| formula | symmetry | method | E_f [eV per atom] |
|---|---|---|---|
| Cr₅Si₃B | P6₃/mcm, no. 193 | GGA-PBE | -0.3 |
| GaNiLi₂O₄ | P1̄, no. 2 | r2SCAN+U | -1.9 |